With r²SCAN, we obtain for a neutral N vacancy (V_N) in Hf4TiN4 [I4/m] a change of the net moment by a vacancy of -1.31 μB. With r2SCAN+rVV10, we obtain for a neutral Bi vacancy (V_Bi) in BiSe2 [C2/m] a change of the net moment by a vacancy of 0.00 μB. Calculations on a neutral O vacancy (V_O) in Ca2NdNbO6 [Pc] with HSE06 (remark: 4f moments left out) yield a change of the net moment by a vacancy of 0.00 μB. Calculations on a neutral Se vacancy in Pb7Bi4Se13 [C2/m] with r²SCAN yield a change of the net moment by a vacancy of 0.00 μB. Calculations on a neutral Ge vacancy in Ge5As2Te8 [P-3m1] with r2SCAN+rVV10 yield a change of the net moment by a vacancy of 0.00 μB. Calculations on a neutral Sb vacancy (V_Sb) in ScSb3Se6 [P21/m] with r2SCAN+rVV10 yield a change of the net moment by a vacancy of 0.00 μB. Calculations on a neutral Ag vacancy in Sc3AgS [Pnma] with r²SCAN yield a change of the net moment by a vacancy of 0.00 μB. Calculations on a neutral N vacancy in La2GaN3 [C2/c] with r²SCAN yield a change of the net moment by a vacancy of 1 μB. With r²SCAN, we obtain for a neutral C vacancy in Sm2Mo2C3 [P21/c] (remark: 4f moments left out) a change of the net moment by a vacancy of 0.53 μB. With r²SCAN, we obtain for a neutral N vacancy (V_N) in Hf4AuC2N [R-3m] a change of the net moment by a vacancy of 0.00 μB. With r2SCAN+U, we obtain for a neutral O vacancy (V_O) in NiGeO3 [R-3] a change of the net moment by a vacancy of 0.00 μB. Calculations on a neutral Mo vacancy (V_Mo) in MoSBr [F-43m] with r²SCAN yield a change of the net moment by a vacancy of 0.00 μB. Calculations on a neutral Ti vacancy (V_Ti) in CeTi2O6 [C2/c] with r²SCAN yield a change of the net moment by a vacancy of 0.00 μB. Calculations on a neutral S vacancy (V_S) in InGaS3 [Cmc21] with r2SCAN+rVV10 yield a change of the net moment by a vacancy of 0.00 μB. With r2SCAN+rVV10, we obtain for a neutral O vacancy in AgAlO2 [Pna21] a change of the net moment by a vacancy of 0.00 μB. With r²SCAN, we obtain for a neutral Al vacancy (V_Al) in La2AlTe [Cmcm] a change of the net moment by a vacancy of 0.19 μB. With r2SCAN+rVV10, we obtain for a neutral S vacancy (V_S) in La3SbS6 [P21] a change of the net moment by a vacancy of 0.00 μB. Calculations on a neutral O vacancy (V_O) in double perovskite La2MgTiO6 with HSE06 yield a change of the net moment by a vacancy of 0.00 μB. Calculations on a neutral Sn vacancy in Rb3AuSn4 [Pmmn] with r2SCAN+rVV10 yield a change of the net moment by a vacancy of 0.00 μB. With r²SCAN, we obtain for a neutral Ge vacancy (V_Ge) in clinoenstatite-type MgGeO3 a change of the net moment by a vacancy of 0.00 μB. With r2SCAN+rVV10, we obtain for a neutral Ag vacancy in ScAgPo2 [P-3m1] a change of the net moment by a vacancy of 0.00 μB. With r²SCAN, we obtain for a neutral Y vacancy (V_Y) in Y2PbO [P4/nmm] a change of the net moment by a vacancy of 0.00 μB. Calculations on a neutral N vacancy (V_N) in Ga3SiCN3 [Pm] with r2SCANh yield a change of the net moment by a vacancy of 1 μB. With r²SCAN, we obtain for a neutral Mo vacancy (V_Mo) in MoAl4 [Cm] a change of the net moment by a vacancy of 0.00 μB.